Formula & Space group & Case & Theory & Remark & Result & expt. \\
\hline
AlAs & - & (110)-oriented surface, slab thickness = 4.1 Å & PBEsol+D3(BJ)-ATM & - & surface energy 0.89 J/m² & - \\
WMo2S6 & Cm & - & PBE+D3(BJ) & - & lattice constant a 5.464 Å; lattice constant b 9.465 Å; lattice constant c 6.270 Å; density 6.080 g/cm³; mean distance to the nearest neighbour 2.401 Å; β of the conventional cell 106.9 ° & - \\
HfZrTi2NbN5 & Imm2 & - & r2SCAN & - & volume 10.8 Å³ per atom & - \\
Mg$_2$SSe & R3m & neutral O at an interstitial site, 32-atom supercell & SCAN & - & computed widest gap near the Fermi level 2.774 eV; computed gap between filled and empty levels 2.774 eV & - \\
NaSb$_3$F$_{10}$ & P6$_3$ & Pb atom occupying a Sb lattice site, on 1 of 6 sublattice sites & RPBE & - & net spin moment of the cell 1 μB; largest spin moment on one atom 0.406 μB & - \\
InGa2Al3P6 & P31m & - & MACE-MPA-0 (machine-learned potential) & - & shear modulus (Hill average) 41.68 GPa; Young's modulus (Hill average) 107.6 GPa; highest zone-centre vibration of the computed cell 400.3 cm⁻¹; energy of mixing from GaAlP2 and InAlP2 in the P3m1 structure 1.161 meV/atom; Poisson's ratio (Hill average) 0.291; Vickers hardness (empirical estimate) 6.294 GPa & - \\
GaAlBAs$_3$ & P3m1 & In atom occupying a Ga lattice site, on 1 of 9 sublattice sites & r2SCAN+D4 & - & computed widest gap near the Fermi level 0.473 eV; computed gap between filled and empty levels 0.473 eV & - \\
beta-Ge3N4 & P63/m & (0001) surface, 4.7 Å film & LDA & - & electron affinity 6.09 eV & - \\
Zn$_5$S$_3$SeTe & Cm & neutral missing S atom (site 3 of 3), 30-atom supercell & PBE0@PBE & - & computed widest gap near the Fermi level 1.448 eV; computed gap between filled and empty levels 1.448 eV & - \\
Mg5ZnO6 & Cm & neutral Mg vacancy (site 5 of 5), 36-atom cell, from the pure elements & r2SCAN & - & formation energy 8.76 eV & - \\
TiO$_2$ & Pnma & (001)-oriented surface, slab thickness = 18.1 Å & PBEsol & - & mean distance to the nearest neighbour 1.832 Å; distance between the film's outermost nuclei 16.78 Å; shortest distance between two atoms 1.774 Å & - \\
Zn$_4$SeS$_3$ & P-43m & - & PBEsol+D3(BJ) & - & volume 19.9 Å³ per atom & - \\
Ta$_2$Nb$_2$CN$_3$ & P3m1 & - & r2SCAN & doubtful: it includes the strain energy of another functional's geometry & formation energy -1.12 eV per atom & - \\
Cd$_2$SSe & P3m1 & (11-20)-oriented surface, slab thickness = 4.3 Å & PBE & - & ionization potential 6.03 eV & - \\
B1 MgS & - & neutral interstitial Mg, 54-atom supercell & PBE+D3 & doubtful & net spin moment of the cell 0.000 μB & - \\
Sn$_2$STe & Cm & - & PBE & - & computed band gap 0.00 eV & - \\
CdZnAl$_4$O$_8$ & Cm & neutral missing O atom (site 8 of 8), pure-element reservoirs, 28-atom supercell & PBEsol & - & formation energy 2.65 eV & - \\
HfZr$_3$O$_8$ & C2/m & - & rSCAN & doubtful: it includes the strain energy of another functional's geometry & formation energy -3.79 eV per atom & - \\
Si$_2$AsP & - & two-dimensional (2D) nanosheet & HSE03 & doubtful & electron affinity 3.69 eV & - \\
Zr$_2$CrB$_2$ & P4/mbm & vanadium atom occupying a Zr lattice site, on 1 of 12 sublattice sites & PBE & not the ground state & density of states within about 0.4 eV of the Fermi level 0.662 states/eV per atom; spin polarisation near the Fermi level -26.75 %; largest spin moment on one atom 0.737 μB & - \\
In$_2$Ga$_4$PAs$_5$ & Pm & Ge atom occupying an In lattice site (next to 2 As and 2 P), on 1 of 4 sublattice sites & PBE & - & lattice constant a 7.194 Å; lattice constant b 4.136 Å; lattice constant c 10.07 Å; mean distance from the doped site to its 4 nearest neighbours 2.514 Å; change in volume per atom -0.702 % & - \\
TiPdZn$_2$ & P4/mmm & - & PBE & - & density of states within about 0.4 eV of the Fermi level 0.756 states/eV per atom & - \\
PtNiSi2 & P4mm & (110) surface, 6.9 Å film & WC & - & work function 4.94 eV & - \\
BeO & P42/mnm & (001) surface, 6.7 Å film & HSEsol & - & electron affinity 1.35 eV & BeO (P63mc): electron affinity 1.5 eV \\